Within HSE06-D3(BJ)//r2SCAN+rVV10, the etch step (*Ge)2GeI2 + I2(g) → (*Ge)GeI3 + *GeI (I2 breaking the Ge-Ge back bond; once the site has reacted with 1 HI) on Ge(111), with one H on each top Ge atom (1.25 nm² cell) (remark: not checked against measurements; a ligand bridges two atoms, which the equation doesn't show; other bonds change too) is found to have a reaction energy (from the separated reactants to the product) of 0.44 eV.
The etch step *TaCl + *Cl → TaCl2(g) (the Ta is an adatom, and takes Cl from the terrace) on Ta(110) with 0.8 Cl per nm² on its terrace (1.23 nm² cell) was studied in r2SCAN+rVV10 (remark: not checked against measurements; the open-shell product is less sure), where its reaction energy (to the separated products) equals 6.05 eV.
the reaction AlH3Br* + ZrBr3* → ZrHBr3* + AlH2Br* on Al-terminated D023-ZrAl3(110) was studied in r2SCAN+rVV10//rev-vdW-DF2 (remark: this method puts whole depositions too far uphill), where its reaction energy (each species adsorbed separately) equals -0.90 eV.
The reaction BCl* → B* + Cl* (decomposition of an adsorbed fragment; the group's Cl moves to a surface Si atom that is two bonds from its site) bridging the two atoms of one dimer (Si and Si) on otherwise clean pseudomorphic Si0.5Ge0.5(001)-2×1 on Si (−2.0% in-plane strain) (2.36 nm² cell) was studied in r2SCAN+rVV10 (remark: not checked against measurements; one random arrangement of the alloy), where its reaction energy equals 0.45 eV.
the reaction SiH2I2* → SiH2I* + I* on Co/Si-terminated CoSi(100) precovered with 8.5 Cl per nm² (1.17 nm² cell) was studied in optB88-vdW//rev-vdW-DF2 (remark: not checked against measurements; the surface itself rearranges; it may split as it lands; the layer rearranges into a higher form than its reference, and a lower one may exist), where its reaction energy (each species adsorbed separately) equals 1.71 eV.
Within rev-vdW-DF2, the reaction H2O* → OH* + H* on Ir(111) precovered with 1.9 hfac per nm² (1.61 nm² cell, hfac: hexafluoroacetylacetonate) (remark: not checked against measurements; the layer rearranges into a higher form than its reference, and a lower one may exist) is found to have a reaction energy (each species adsorbed separately) of 0.52 eV.
Within ωB97M-V//r2SCAN+rVV10 with a CCSD(T) cluster correction, the reaction O-AlEt2* + OH → O-AlEt(OH)* + Et (ligand's substitution by a radical; following O-H* + AlEt3 → O-AlEt2* + C2H6; the grafted Al is bonded to one O and one OH of the surface) on α-cristobalite SiO2(101) with 4.9 single silanols per nm² (1.63 nm² cell) (remark: not checked against measurements) is found to have a reaction energy (from the separated reactants to the separated products) of -2.41 eV, a reaction energy (from the separated reactants to the adsorbed products, before desorption) of -2.72 eV and a desorption energy of the gaseous product of 0.32 eV.
Within r2SCAN+rVV10//rev-vdW-DF2, SiH4_ads + I_ads → SiH3_ads + HI_ads on the Si termination of hexagonal MoSi2(10-11) (remark: not checked against measurements; the surface itself rearranges) is found to have a reaction energy (each species adsorbed separately) of 0.69 eV.
The reaction La-O + CH3OH → La-OCH3 + H-O of one molecule with one La-O bond in amorphous-phase LaAlO3 (at one 2.45 Å bond picked for a low transition state, with the attacked La bonded to 7 O, and the leaving O to 1 Al and 2 La at angles of 96° and 122° to the bond) was studied in rev-vdW-DF2 on r2SCAN+rVV10 geometries (remark: the same calculation in r2SCAN+rVV10 missed its lab check on reaction energies; a learned potential made the glass; other bonds change too; the search is unsure in glasses with a metal; the molecule falls apart with no barrier; the attacked bond doesn't fully break; includes a lasting rearrangement of the glass), where its reaction energy (from the free gas and the empty glass, negative if favourable) equals 0.08 eV.
the dissociation of adsorbed HCOOH into adsorbed COOH and H on C6H6-precovered Mo(110) (1.7 C6H6 per nm²) (1.75 nm² cell) was studied in optB88-vdW//rev-vdW-DF2 (remark: not checked against measurements), where its reaction energy (each species adsorbed separately) equals -0.44 eV.
The etch step (*N)3SiF + HF(g) + HF(g) → (*N)2SiF2 + *NH + HF(g) (HF breaking the Si-N back bond, with a second HF as the proton's relay) on amorphous Si3N4 with 4.3 F and 4.3 NH per nm² (at the Si that starts bonded to F at 1.58, N at 1.73, N at 1.77 and N at 1.80 Å, whose 1.80 Å bond breaks, 1.16 nm² cell) was studied in RPBE//r2SCAN+rVV10 (remark: not checked against measurements; its edge-sharing tetrahedra may be unusually reactive; one patch of a glass that a learned potential made; one site of one small amorphous model; the surface is metastable, as it has a lower form), where its reaction energy (from the separated reactants to the separated products) equals -1.57 eV, its reaction energy (from the separated reactants to the adsorbed products, before desorption) equals -1.82 eV and its desorption energy of the gaseous product equals 0.25 eV.
Within optB88-vdW//rev-vdW-DF2, the decomposition of NH3* to NH2* + H* over Rh(211) in the presence of coadsorbed cyclopentadienyl (Cp) at 1.7 nm⁻² (1.78 nm² cell) (remark: not checked against measurements; the search may have missed a lower arrangement of the layer) is found to have a reaction energy (each species adsorbed separately) of -0.47 eV.
Within PBE0-D3(BJ) on r2SCAN+rVV10 geometries, the reaction Ge-Ge + HF → Ge-F + H-Ge of one molecule with one Ge-Ge bond in amorphous GeSe (mean over 3 typical bonds) (remark: the same calculation in r2SCAN+rVV10 missed its lab check on reaction energies; a learned potential made the glass; many such bonds gave no path) is found to have a reaction energy (from the free gas and the empty glass, negative if favourable) of 0.45 eV.
Within r2SCAN+rVV10//rev-vdW-DF2, the dissociation of adsorbed CH2CHNCCH2 into adsorbed CH2CNCCH2 and H on the Co/Si-terminated CoSi2(110) surface (remark: not checked against measurements; the surface itself rearranges) is found to have a reaction energy (each species adsorbed separately) of 0.08 eV.
Within r2SCAN+rVV10//rev-vdW-DF2, the reaction cyclo[CCCCHCHCH]* → cyclo[CCCCCHCH]* + H* on Si/Ti-terminated Ti5Si3(0001) (remark: not checked against measurements; run without spin, with rev-vdW-DF2's change with spin added; the program warned about an electronic state) is found to have a reaction energy (each species adsorbed separately) of 0.27 eV.
NiI2* → NiI* + I* on the Al-terminated NiAl(100) surface was studied in RPBE//rev-vdW-DF2 (remark: this method puts whole depositions too far uphill), where its reaction energy (each species adsorbed separately) equals -0.22 eV.
The reaction H2O → OH* + H* (dissociative adsorption) on clean Si(100) p(2×2) with buckled dimers (1.18 nm² cell) was studied in rev-vdW-DF2//r2SCAN+rVV10 (remark: not checked against measurements; the path was followed in a higher electronic state), where its reaction energy (from the separated reactants to the product) equals -2.14 eV.
Within rev-vdW-DF2, the cleavage of Al(CH3)2Cl2* into Al(CH3)2Cl* and Cl* on Al/Cu-terminated η2-CuAl(001) (setting with b shortest and a longest) (remark: this method puts whole depositions too far uphill) is found to have a reaction energy (each species adsorbed separately) of -0.19 eV.
The reaction Mg(C5H5)2(g) → MgC5H5* + C5H5* (dissociative adsorption; MgC5H5 goes to the N atom and C5H5 to the Ga atom) at two top atoms that face each other across a trough (bare Ga and bare N) on adsorbate-free GaN(10-10) (1.32 nm² cell) was studied in ωB97M-V//r2SCAN+rVV10 (remark: not checked against measurements), where its reaction energy (from the separated reactants to the product) equals -2.56 eV.
Within rev-vdW-DF2, F transfer from adsorbed SiFCH3 to the Ni/Si-terminated NiSi(010) surface (unit cell with b < a < c) to give SiCH3* and F* (remark: not checked against measurements) is found to have a reaction energy (each species adsorbed separately) of -0.38 eV.
the reaction SiH3Cl* → SiH3* + Cl* on Ni-terminated δ-Ni2Si(100) (axes b < a < c) precovered with 5.7 Cl per nm² (1.05 nm² cell) was studied in r2SCAN+rVV10//rev-vdW-DF2 (remark: not checked against measurements; the layer rearranges into a higher form than its reference, and a lower one may exist), where its reaction energy (each species adsorbed separately) equals -0.14 eV.
Within r2SCAN+rVV10, the etch step CHF3(g) → CHF2 (on 3 Ti) + F (on 3 Ti) (CHF3 breaking its C-F bond) on clean TiN(111), Ti-terminated (0.93 nm² cell) (remark: not checked against measurements; its electronic state is in doubt; r2SCAN+rVV10's magnetism here may be an artefact) is found to have a reaction energy (from the separated reactants to the product) of -3.70 eV.
Within r2SCAN+rVV10//rev-vdW-DF2, the reaction ZrCp2Cl2* + SiCl3* → ZrCp2Cl* + SiCl4* on Si-terminated ZrSi2(021) (axes c < a < b) (remark: this method puts whole depositions too far uphill) is found to have a reaction energy (each species adsorbed separately) of 1.34 eV.
Within r2SCAN+rVV10//rev-vdW-DF2, CHCHCH* → CHCHC* + H* on the Si-terminated Mo5Si3(110) surface (remark: not checked against measurements) is found to have a reaction energy (each species adsorbed separately) of 0.18 eV.